First-principles data

Calculations on Nb2SeS (space group No. 25) (periodic 1/1 multilayer) with SOGGA yield an E_f of -0.92 eV per atom.